## multilayer WSe2 with 4 layers in AbA/BcB/CaC/BcB registry, stacking sequence read from the bottom up, capital letters denote anions
DFT (LDA) results
remark: not checked against measurements
average electrostatic potential at the atoms of layer 2 relative to those of layer 1 (layers numbered from the bottom): -52.0 mV
average electrostatic potential at the atoms of layer 3 relative to those of layer 2 (layers numbered from the bottom): -62.8 mV
average electrostatic potential at the atoms of layer 4 relative to those of layer 3 (layers numbered from the bottom): 49.2 mV

## few-layer MoSe2 (7 layers, AbA BcB CaC AbA BcB CaC AbA stacking order), stacking sequence read from the bottom up, capital letters denote anions
HSE06 on r2SCAN+rVV10 geometries results
remark: not checked against measurements
average electrostatic potential at the atoms of layer 2 relative to those of layer 1 (layers numbered from the bottom): -38.5 mV
average electrostatic potential at the atoms of layer 3 relative to those of layer 2 (layers numbered from the bottom): -47.9 mV
average electrostatic potential at the atoms of layer 4 relative to those of layer 3 (layers numbered from the bottom): -48.6 mV
average electrostatic potential at the atoms of layer 5 relative to those of layer 4 (layers numbered from the bottom): -48.7 mV
average electrostatic potential at the atoms of layer 6 relative to those of layer 5 (layers numbered from the bottom): -48.6 mV
average electrostatic potential at the atoms of layer 7 relative to those of layer 6 (layers numbered from the bottom): -54.4 mV

## 5-layer stack of WS2 in AbA CaC AbA BcB CaC stacking, stacking sequence read from the bottom up, capital letters denote anions
r2SCAN+rVV10 results
remark: not checked against measurements
average electrostatic potential at the atoms of layer 2 relative to those of layer 1 (layers numbered from the bottom): 60.5 mV
charge transfer (CT) in electrons from lower layer 1 to upper layer 2: -1.73 ×10¹² cm⁻²
average electrostatic potential at the atoms of layer 3 relative to those of layer 2 (layers numbered from the bottom): -54.5 mV
charge transfer (CT) in electrons from lower layer 2 to upper layer 3: 1.71 ×10¹² cm⁻²
average electrostatic potential at the atoms of layer 4 relative to those of layer 3 (layers numbered from the bottom): -55.4 mV
charge transfer (CT) in electrons from lower layer 3 to upper layer 4: 1.69 ×10¹² cm⁻²

## a 5-layer stack of MoS2 in AbA CaC AbA BaB AbA stacking, sites lettered from the bottom, anions in capitals
r2SCAN+rVV10 results
remark: not checked against measurements
average electrostatic potential at the atoms of layer 2 relative to those of layer 1 (layers numbered from the bottom): 62.1 mV
charge transfer (CT) in electrons from lower layer 1 to upper layer 2: -1.82 ×10¹² cm⁻²
average electrostatic potential at the atoms of layer 3 relative to those of layer 2 (layers numbered from the bottom): -55.8 mV
charge transfer (CT) in electrons from lower layer 2 to upper layer 3: 1.80 ×10¹² cm⁻²
average electrostatic potential at the atoms of layer 4 relative to those of layer 3 (layers numbered from the bottom): -1.4 mV
charge transfer (CT) in electrons from lower layer 3 to upper layer 4: -0.02 ×10¹² cm⁻²

## a 5-layer stack of BN in Ab Bc Cb Bc Ab stacking, sites lettered from the bottom, anions in capitals
rev-vdW-DF2 with spin-orbit coupling results
remark: not checked against measurements
average electrostatic potential at the atoms of layer 2 relative to those of layer 1 (layers numbered from the bottom): 161.0 mV
average electrostatic potential at the atoms of layer 3 relative to those of layer 2 (layers numbered from the bottom): 5.8 mV
average electrostatic potential at the atoms of layer 4 relative to those of layer 3 (layers numbered from the bottom): -5.8 mV
average electrostatic potential at the atoms of layer 5 relative to those of layer 4 (layers numbered from the bottom): -161.0 mV

## 4-layer stack of InSe in AbbA CaaC AccA CaaC stacking, stacking sequence read from the bottom up, capital letters denote anions
optB86b-vdW results
remark: not checked against measurements
average electrostatic potential at the atoms of layer 2 relative to those of layer 1 (layers numbered from the bottom): 27.0 mV
average electrostatic potential at the atoms of layer 3 relative to those of layer 2 (layers numbered from the bottom): -3.4 mV
average electrostatic potential at the atoms of layer 4 relative to those of layer 3 (layers numbered from the bottom): -18.7 mV

## 3-layer stack of H-MoTe2 in AbA BcB CbC stacking, stacking sequence read from the bottom up, capital letters denote anions
HSE06 on r2SCAN+rVV10 geometries results
remark: not checked against measurements
average electrostatic potential at the atoms of layer 2 relative to those of layer 1 (layers numbered from the bottom): -41.0 mV
average electrostatic potential at the atoms of layer 3 relative to those of layer 2 (layers numbered from the bottom): -9.2 mV

## 3-layer stack of WSi2N4 in AbBcBbA CaAbAaC AbBcBbA stacking, stacking sequence read from the bottom up, capital letters denote anions
HSE06 on r2SCAN+rVV10 geometries results
remark: not checked against measurements
average electrostatic potential at the atoms of layer 2 relative to those of layer 1 (layers numbered from the bottom): -121.1 mV
average electrostatic potential at the atoms of layer 3 relative to those of layer 2 (layers numbered from the bottom): 121.1 mV